DFT results

An O atom (of a hydroxyl; neighbours Ga at 1.88 Å (which has 4 O), In at 2.15 Å (5 O); H at 0.993 Å; 0.99 Å from the defect) at an O vacancy holding two H (charge +2; as one H on metal and a hydroxyl; the missing O was bonded to 2 In and 2 Zn; nearest metals Zn at 1.9 Å, Zn at 2.0 Å, In at 2.3 Å, In at 2.7 Å and Ga at 3.5 Å) in low-density non-crystalline InGaZnO4 (mass density 5.24 g/cm³) was studied in r²SCAN ΔSCF (remark: a learned potential made the glass; without the cell's charged background, about 0.2 eV higher per unit of positive charge), where its O 1s chemical shift in binding energy, referenced to the average of all O sites in the defect-free film equals 1.09 eV.